Computed values

compound  space group  system  method  remark  result  experiment
RhPd₃  Pmmn  -  r2SCAN meta-GGA  -  N(E) within ~0.2 eV of E_F 0.938 states/eV per atom; degree of spin polarisation around E_F -73.12 %; largest on-site spin moment 1.473 Bohr magnetons  -
RuNi₃  Pm3̄m  -  rSCAN  -  N(E) within ~0.2 eV of E_F 1.684 states/eV per atom  -
Ta₂W₃C₂N₃  Amm2  (010) biaxial strain, ε_∥ = -4.5%, ε_⊥ = 0  DFT (PBEsol)  -  N(E) within ~0.2 eV of E_F 0.169 states/eV per atom; E_strain 149.3 meV/atom; mean biaxial stress (tension positive) -56.08 GPa  -
Mg₂Ni₂Si₃  C2/m  at 8 GPa  DFT (PBEsol)  -  N(E) within ~0.2 eV of E_F 0.282 states/eV per atom  -
CoNiFe₆  Cmmm  +6.75% shear, axes [010] and [100]  r²SCAN+rVV10  -  N(E) within ~0.2 eV of E_F 0.581 states/eV per atom; degree of spin polarisation around E_F -55.79 %; largest on-site spin moment 2.862 Bohr magnetons  -
Hf4Zr2CoBi2  Amm2  -  HSE06 hybrid DFT  -  N(E) within ~0.2 eV of E_F 0.459 states/eV per atom  -
Cd₂LaNi  Cmcm  +1.5% uniaxial strain parallel to [010]  DFT (PBEsol)  -  N(E) within ~0.2 eV of E_F 0.484 states/eV per atom; E_strain 1.281 meV/atom; tension-positive uniaxial stress 1.417 GPa  -
ZrPtAl  P6̄2m  -  DFT-LDA  -  N(E) within ~0.2 eV of E_F 0.447 states/eV per atom  -
Mg3Pt2Cd2  R-3m  -  optPBE-vdW  -  N(E) within ~0.2 eV of E_F 0.368 states/eV per atom  -
BaMoH₆  R3̄m  -  DFT (PBEsol)  -  N(E) within ~0.2 eV of E_F 0.193 states/eV per atom; degree of spin polarisation around E_F -8.90 %; largest on-site spin moment 1.983 Bohr magnetons  -
SrNi₂P₂  I4/mmm  (110)-plane biaxial strain: +2.4%  DFT (PBEsol)  -  N(E) within ~0.2 eV of E_F 0.624 states/eV per atom; E_strain 4.934 meV/atom; mean biaxial stress (tension positive) 2.106 GPa  -
Cr₂Rh₃  I4/mmm  +2.25% shear, axes [110] and [001]  DFT (PBEsol)  -  N(E) within ~0.2 eV of E_F 0.970 states/eV per atom; E_strain 3.637 meV/atom; shearing stress (τ) 4.066 GPa  -
AlRuNi₂C  P4/mmm  -  WC  -  N(E) within ~0.2 eV of E_F 0.501 states/eV per atom  -
IrCu₂Al₄  Cmmm  -  DFT-LDA  -  N(E) within ~0.2 eV of E_F 0.241 states/eV per atom  -
EuPd₅  P6/mmm  -  DFT (PBEsol)  doubtful: the average over energy may be far from the value at the Fermi level itself, and can even change the other way  N(E) within ~0.2 eV of E_F 2.664 states/eV per atom  -
PtAuBi₂  P3̄m1  -  r2SCAN meta-GGA  -  N(E) within ~0.2 eV of E_F 0.425 states/eV per atom; ⟨v_F⟩ 6.771 10⁵ m/s  -
Sr₂Rh₄NiP₃  P4̄m2  -  DFT (PBEsol)  -  N(E) within ~0.2 eV of E_F 0.748 states/eV per atom; degree of spin polarisation around E_F 0.07 %; largest on-site spin moment 0.148 Bohr magnetons  -
Gd3SnC  Pm-3m  on the lattice of Gd3SnO  optPBE-vdW  -  N(E) within ~0.2 eV of E_F 0.508 states/eV per atom; degree of spin polarisation around E_F -18.52 %; largest on-site spin moment 6.825 Bohr magnetons  -
CoNi₂Si₄  R3̄m  -  DFT (PBEsol)  -  N(E) within ~0.2 eV of E_F 0.389 states/eV per atom; Hill shear modulus 65.45 GPa; Hill Young's modulus E_H 174.9 GPa; C11 243.4 GPa; C12 180.9 GPa; C13 104.0 GPa  -
CrCu₂ZnN  P4/mmm  -  DFT-LDA  -  N(E) within ~0.2 eV of E_F 0.516 states/eV per atom; degree of spin polarisation around E_F 20.98 %; largest on-site spin moment 0.825 Bohr magnetons; E_MAE (easy axis > 0) -0.009 meV/atom; K_MCA (> 0 for an easy axis) -0.127 MJ/m³; orbital magnetic moment of the most magnetic element -0.004 Bohr magnetons  -
InPd₆Te  P4/mmm  +2% uniaxial strain parallel to [110]  DFT (PBEsol)  -  N(E) within ~0.2 eV of E_F 0.523 states/eV per atom; E_strain 2.436 meV/atom; tension-positive uniaxial stress 2.415 GPa  -
A15 Ti₃Ir  Pm3̄n  under uniaxial strain of +2% in the [001] direction, other dimensions fixed  HSEsol  -  N(E) within ~0.2 eV of E_F 0.787 states/eV per atom; E_strain 2.929 meV/atom; tension-positive uniaxial stress 3.268 GPa  -
USi3  Pm-3m  +1.5% biaxial strain in the (001) plane, other dimensions held  LDA+SOC  -  N(E) within ~0.2 eV of E_F 0.925 states/eV per atom; ⟨v_F⟩ 3.508 10⁵ m/s; E_strain 7.411 meV/atom; mean biaxial stress (tension positive) 4.826 GPa  -
Ba₂Au₄InSi₃  P4̄m2  -  DFT-LDA  -  N(E) within ~0.2 eV of E_F 0.456 states/eV per atom  -
AuAgCo₂In₂  P3m1  -  r2SCAN meta-GGA  -  N(E) within ~0.2 eV of E_F 0.476 states/eV per atom; degree of spin polarisation around E_F -49.68 %; largest on-site spin moment 1.856 Bohr magnetons  -
Y₂Ga₂Se  R3̄m  (0001)-plane biaxial strain: -3%  MGGAC  -  N(E) within ~0.2 eV of E_F 0.185 states/eV per atom  -
LiNbPt₂  P4/mmm  (001)-plane biaxial strain: +1%  DFT (PBEsol)  -  N(E) within ~0.2 eV of E_F 0.588 states/eV per atom; ⟨v_F⟩ 5.609 10⁵ m/s; E_strain 2.255 meV/atom; mean biaxial stress (tension positive) 2.253 GPa  -
scandium monoantimonide  P6₃/mmc  from an initial WZ structure  MS1  -  N(E) within ~0.2 eV of E_F 0.090 states/eV per atom; energy relative to the rock-salt phase 232.3 meV/atom  -
Ca₂IrGaO₆  C2/m  (010)-plane biaxial strain: -0.75%  r2SCAN meta-GGA  -  N(E) within ~0.2 eV of E_F 0.368 states/eV per atom; degree of spin polarisation around E_F -98.55 %; largest on-site spin moment 1.116 Bohr magnetons; E_strain 1.395 meV/atom; mean biaxial stress (tension positive) -2.557 GPa  -
body-centered cubic elemental rubidium  -  -  PBEsol+D3  -  N(E) within ~0.2 eV of E_F 0.886 states/eV per atom; ⟨v_F⟩ 7.293 10⁵ m/s; Hill shear modulus 1.33 GPa; Hill Young's modulus E_H 3.55 GPa; C11 4.22 GPa; C12 3.17 GPa  shear modulus 0.91 GPa (bcc, 298 K, annealed), Young's modulus 2.35 GPa (bcc), C11 2.96 GPa (bcc), C12 2.44 GPa (bcc)
Hf₃NiC  Cmcm  -  WC  -  N(E) within ~0.2 eV of E_F 0.645 states/eV per atom  -
Ni2S3  R-3  -  DFT-LDA  -  N(E) within ~0.2 eV of E_F 0.642 states/eV per atom  -